DFT results

compound & method & remark & result \\
\hline
Re adatom on free-standing graphene with a hexavacancy (one six-membered ring missing) whose 6 rim atoms are replaced by O & rev-vdW-DF2 on r2SCAN+rVV10 geometries & the same calculation in r2SCAN+rVV10 missed its lab check; a second code binds it more weakly; a lower state that displaces an atom of the sheet isn't counted & binding energy (at its deepest site, against the free atom, positive if bound) 2.17 eV \\
one Mn atom on free-standing monolayer h-BN with a single N vacancy & rev-vdW-DF2 on r2SCAN+rVV10 geometries & the same calculation in r2SCAN+rVV10 missed its lab check & binding energy (at its deepest site, against the free atom, positive if bound) 2.99 eV; energy relative to an adatom on the pristine sheet (at its deepest site) -2.83 eV \\
lone Ca adatom on a suspended 1H-MoS2 sheet, one layer thick, with a 21.8° tilt boundary of pentagons and heptagons with S-S bonds & r2SCAN+rVV10 & this method missed its lab check & binding energy (at its deepest site, against the free atom, positive if bound) 4.40 eV; energy relative to the free atom (at the transition state for passing through) -1.48 eV; energy relative to bulk Ca (at its deepest site) -2.16 eV; energy relative to bulk Ca (at the transition state for passing through) 0.75 eV; energy relative to an adatom on the pristine sheet (at its deepest site) -2.63 eV; energy relative to an adatom on the pristine sheet (at the transition state for passing through) 0.28 eV \\
one Mn atom on substrate-free monolayer 1H-MoSe2 with one vacant Mo site & rev-vdW-DF2 on r2SCAN+rVV10 geometries & the same calculation in r2SCAN+rVV10 missed its lab check & binding energy (at its deepest site, against the free atom, positive if bound) 8.27 eV; energy relative to an adatom on the pristine sheet (at its deepest site) -7.65 eV \\